{"compound": "MoCl4 adsorbed on Mo(110) precovered with 10.7 Si per nm²", "system": "1.12 nm² cell", "method": "rev-vdW-DF2", "shortest interfacial Mo–Si bond, adsorbate Mo to surface Si [angstrom]": 2.51, "shortest interfacial Cl–Si bond, adsorbate Cl to surface Si [angstrom]": 2.28, "maximum Mo-Cl bond length within the adsorbate [angstrom]": 2.50}
{"compound": "the gas-phase ligand exchange Rh(CH2CHCH2)3 + AlH3 → RhH(CH2CHCH2)2 + AlH2(CH2CHCH2)", "method": "PW6B95-D3(BJ)//ωB97X-D3(BJ)", "remark": "not checked against measurements; one step's saddle wasn't found in DFT", "enthalpy of the singlet transition state for step 1 of 2 relative to the separated reactants at 298 K [kJ mol⁻¹]": -21.3}
{"compound": "TiN", "space_group": "Fm-3m", "system": "free-standing 4.02 nm thick (100) film, 19 atomic layers", "method": "DFT (r2SCAN)", "relaxed d_1,2 (top layer = 1) [angstrom]": 2.090, "relaxed d_2,3 (top layer = 1) [angstrom]": 2.116, "relaxed d_3,4 (top layer = 1) [angstrom]": 2.125}
{"compound": "hexagonal TaSi2", "space_group": "#180", "system": "Pt diffusing by the vacancy mechanism, Ta-substitutional, in a pair with V_Ta, rich limits at Δμi = 0 or zero vacancy formation energy, whichever is reached first, without other compounds", "method": "PBEsol on r2SCAN geometries", "remark": "the same calculation in r2SCAN missed its lab check; an upper bound; diffusion in real samples may be far faster", "activation energy of diffusion with equilibrium vacancies, Ta-rich [eV]": 8.64, "activation energy of diffusion with equilibrium vacancies, Si-rich [eV]": 6.90}
{"compound": "the reaction Ta(HF)(NH)* → Ta(NH)* + HF* on N-terminated ε-TaN(10-11)", "method": "rev-vdW-DF2", "remark": "this method missed its lab check; the barrier may be far too high, as the path may not begin at the reactant's lowest pose; only an estimate, as no saddle converged; a reactant or product has no intact minimum; further bonds break past the saddle", "energy barrier for the surface reaction from the adsorbed initial state [eV]": 0.56}
{"compound": "reaction Ti(cyclo[CCHCHCHCHCH])(C6H6)* → Ti(C6H6)* + cyclo[CCHCHCHCHCH]* on Si-terminated C54-TiSi2(111)", "method": "r2SCAN+rVV10//rev-vdW-DF2", "remark": "this method puts whole depositions too far uphill", "reaction energy with each species adsorbed separately [eV]": -1.03}
{"compound": "hexagonal SiC", "space_group": "#186", "system": "In on Si's site at the Si core of the basal 30° Shockley partial, 4H polytype, Burgers vector 1/3⟨1-100⟩, line along ⟨11-20⟩, glide plane (0001), core structure: glide set, with its core atoms paired along the line, one defect per 12.3 Å of line", "method": "DFT (r2SCAN)", "remark": "not checked against measurements", "Fermi level above the bulk VBM at which the defect at the core changes between charge states +1 and -1 [eV]": 0.87, "(0/-1) transition level above the bulk valence band maximum for the defect in bulk material [eV]": 0.22}
{"compound": "clean W(110)", "system": "inhibitor layer of hexanethiol (bound by HexSH → C6H13S* + ½ H2), A = 1.48 nm² per cell", "method": "rev-vdW-DF2//r2SCAN+rVV10", "remark": "r2SCAN+rVV10 missed its lab check on layers' densities and losses", "saturation density of molecules, until sites are exhausted or further molecules bind over 2.0 eV more weakly than the first [molecules per nm²]": 6.1}
{"compound": "Si", "space_group": "#227", "system": "ordered alloy with As on 1 of 16 Si sites, neutral Si15As supercell, space group F-43m, (111)[11-2] shear, all other stress components relaxed", "method": "DFT (r2SCAN)", "relative volume change at 1.4% shear strain [%]": 0.0, "relative volume change at 3.5% shear strain [%]": 0.0, "relative volume change at 7% shear strain [%]": -0.1, "relative volume change at 10.5% shear strain [%]": -0.3, "relative volume change at 14% shear strain [%]": -0.6, "relative volume change at 17.5% shear strain [%]": -1.0}
{"compound": "the reaction CNH* → NH* + C* on Sc/Si-terminated ScSi(010) (axes c < a < b)", "method": "rev-vdW-DF2", "remark": "the program warned about an electronic state", "breaking C-N bond distance at the TS [angstrom]": 2.35, "magnitude of the imaginary frequency at the transition state in the rigid-slab approximation [cm⁻¹]": 283, "q_ads(TS), net Bader charge [e]": -2.72, "zero-point energy contribution to the forward activation barrier [eV]": -0.08}
{"compound": "initially bare Ni(111), after adsorbing 19.2 H per nm²", "system": "reaction H(g) → H(surface), 0.62 nm² cell", "method": "RPBE//r2SCAN+rVV10", "remark": "r2SCAN+rVV10 missed its lab check; its electronic state is in doubt", "mean differential reaction energy over the range from zero to this coverage [eV]": -2.61}
{"compound": "amorphous SiO2 with 4.1 OH/nm²", "system": "reaction O-H* + Si2Cl6 → O-Si(SiCl3)Cl2* + HCl (first ligand exchange; SiCl3 = trichlorosilyl), A = 1.45 nm² per surface cell", "method": "RPBE//r2SCAN+rVV10", "remark": "not checked against measurements; one patch of a glass that a learned potential made", "E_ads before reaction (negative = bound) [eV]": 0.47, "energy of reaction between isolated reactants and isolated products [eV]": 0.37, "reaction energy for the lowest-energy site found, between separated reactants and separated products [eV]": 0.09, "energy of the adsorbed products relative to the separated reactants, before desorption [eV]": 0.26, "desorption energy of the volatile product [eV]": 0.11}
{"compound": "the aqueous cleavage of the In-O bond of In(OH)2(H2O)-OSn(OH)3 (a cluster model of an oxide of In, Ga, Zn or Sn, such as IGZO or ITO) by acid hydrolysis with H3O⁺", "system": "3 further explicit waters, etchant at 1 mol/L, hydrolysis", "method": "r2SCAN-D4/SMD//B3LYP-D4", "remark": "this method missed its lab check; includes the metal's uptake of water; the metal may hold too few waters; forms with a further bridge, which can be much lower, were left out", "ΔG(separated reactants → reactant complex) at 25 °C [kJ mol⁻¹]": -121.1, "ΔG(separated reactants → TS) at 25 °C for In–O rupture [kJ mol⁻¹]": -75.1, "Gibbs energy ΔG of the post-reactive complex relative to the reactants at infinite separation (25 °C) [kJ mol⁻¹]": -84.1}
{"compound": "gaseous Fe(CO)4(CNMe)", "system": "name: tetracarbonyl(methyl isocyanide)iron", "method": "PBE0-D3(BJ)//ωB97X-D3(BJ)", "remark": "not checked against measurements; the double hybrid and the other functionals disagree", "IP_vert [eV]": 7.59, "AIE [eV]": 6.86, "EA (adiabatic, anion made up of loosely associated fragments) [eV]": 0.82}
{"compound": "cubic ScN", "space_group": "#225", "system": "slip by 1/6[-1-12] on (111)", "method": "DFT (r2SCAN)", "slip vector magnitude [angstrom]": 1.836}
{"compound": "wurtzite AlN with Gd on 33.3% of the cation sites", "system": "(0001) film at -3% biaxial strain, one quasi-random Al32Gd16N48 cell", "method": "r2SCAN+rVV10", "mean Born effective charge of aluminum at right angles to the c axis [e]": 2.62, "mean transverse (Born) effective charge Z*T of Al for displacement and polarization along c [e]": 2.74, "mean Born effective charge of gadolinium at right angles to the c axis [e]": 3.29, "mean transverse (Born) effective charge Z*T of Gd for displacement and polarization along c [e]": 3.34, "mean Born effective charge of nitrogen at right angles to the c axis [e]": -2.84, "mean transverse (Born) effective charge Z*T of N for displacement and polarization along c [e]": -2.94}